Simulation summary

DD-PBE0 on HSE06 geometries predicts that the V_Ge–V_Ge pair in diamond-cubic germanium [Fd-3m] (at the measured lattice, charge -2, spin 1, about C2h symmetry, nucleus: Ge with 3 Ge at 2.49 to 2.51 Å, 3.35 Å from the atom with the most spin, mean of 2 alike) (remark: the ground state is unsure; probably depends on the cell's size) has a net spin on the atom (in its Voronoi cell) of 0.074 electrons.

rev-vdW-DF2//r2SCAN+rVV10 gives the reaction Cl* + H* → HCl(g) (recombinative desorption) at the two atoms of one dimer (Ge-Cl and Ge-H) on otherwise H-covered Ge0.875Sn0.125(001)-2×1, strained to the lattice of Ge (−1.9%) (2.56 nm² cell) (remark: r2SCAN+rVV10 missed its lab check on barriers; one random arrangement of the alloy) an activation barrier of 1.44 eV, a reverse barrier (from the adsorbed products) of 0.05 eV and an overall barrier (largest rise from any state to a later one, desorption included) of 1.55 eV.

HSE06-D3(BJ)//r2SCAN+rVV10 predicts that the etch step (*O)3Si(OH) + HBr(g) → (*O)3SiBr + H2O(g) (HBr replacing OH) on α-cristobalite SiO2(101) with 4.9 single silanols per nm² (1.63 nm² cell) (remark: not checked against measurements) has an adsorption energy before reaction (negative if bound) of -0.42 eV, a reaction energy (from the separated reactants to the separated products) of 0.21 eV, a reaction energy (from the separated reactants to the separated products, at the best site found) of 0.12 eV, a reaction energy (from the separated reactants to the adsorbed products, before desorption) of -0.36 eV and a desorption energy of the gaseous product of 0.57 eV.

r2SCAN ΔSCF on r2SCAN+rVV10 geometries predicts that a C atom (bonded to 3 H and Al; one of 2 alike) of intact adsorbed AlHMe2 on clean NiAl(110) (surface coverage 1.08 nm⁻²) (remark: its lab check passed, but had no case like this; partly dissociated, with a bond stretched by over 18%) has a core-level C 1s binding energy (from the Fermi level, calibrated to one measured line) of 282.92 eV.

r2SCAN+rVV10//rev-vdW-DF2 predicts that MoOBr₄ [P-1] (remark: not checked against measurements; has imaginary modes) has a formation energy (from solid Mo and O₂ gas and Br₂ gas) of -1.09 eV per atom.

transition-state theory on r2SCAN+rVV10 gives the reaction GeH4(g) + Cl* → H* + GeH3Cl(g) (exchange with a surface group; the two bonds swap partners) at a surface Ge atom next to Ge on Si(001) surface with a 2×1 surface unit cell and Cl termination (slab model with a 2.36 nm² lateral cell) (remark: not checked against measurements) a log10 of the rate of crossing the barrier in s⁻¹ (from the gas at 1 Torr, per free site, 400 °C) of -7.2, a log10 of the rate of crossing the barrier in s⁻¹ (from the gas at 1 Torr, per free site, 600 °C) of -4.9, a log10 of the rate of crossing the barrier in s⁻¹ (from the gas at 1 Torr, per free site, 800 °C) of -3.3 and a log10 of the rate of crossing the barrier in s⁻¹ (from the gas at 1 Torr, per free site, 1000 °C) of -2.3.

r2SCAN-D4//ωB97X-D3(BJ) gives the gas-phase formation of SiH₂ClSiCl₃ and HCl from SiH₂Cl₂ and SiHCl₃ by silylation (remark: not checked against measurements) an activation enthalpy at 298 K (from separated reactants, singlet path) of 232.9 kJ/mol.

HSE06+rVV10 on r2SCAN+rVV10 geometries gives single Pt atom on free-standing monolayer 1H-WSe₂ with a V_WSe6 vacancy complex (one W and its six Se neighbours missing) (initial adsorption site, periodic layer of 74 atoms per supercell) a highest filled level relative to the vacuum (on the atom's side) of -5.55 eV and a lowest empty level relative to the vacuum (on the atom's side) of -4.70 eV.